Calculated properties

Within DFT-PBE, the (001) surface plane of CrB-type SrSi (Cmcm, No. 63) (8.1 Å film) is found to have a surface energy per unit area of 0.66 J m⁻². The (110) surface plane of CaV2O6 (C2/m, No. 12) (6.9 Å film) was studied in PET-MAD-S 1.6 (machine-learned potential), where its surface energy per unit area equals 0.51 J m⁻².